Calculated properties

| compound | case | method | remark | result |
|---|---|---|---|---|
| extra hydrogen atom in an interstitial position near the boundary between HfO₂ (amorphous) and WSe₂ (monolayer) | monolayer WSe₂, 0.4 Å from interface 2, O CN = 1 at q = +1, Hf CN = 1 at q = -1 | HISS | one site in one model; one charge is only metastable; its depth differs with its charge; the same calculation in HSE06 missed its lab check | transition level above valence band of monolayer WSe2 (+1/0) 3.66 eV; transition level above valence band of monolayer WSe2 (+1/-1) 2.24 eV |
| an O vacancy near the interface of amorphous Al2O3 on monolayer WSe2 | 4.8 Å into the amorphous Al2O3 from interface 1, at a site bonded to 3 Al | HISS | one site in one model; includes a wider rearrangement of the stack; a lower structure may be missing; the same calculation in HSE06 missed its lab check | transition level above valence band of monolayer WSe2 (+2/0) 1.32 eV |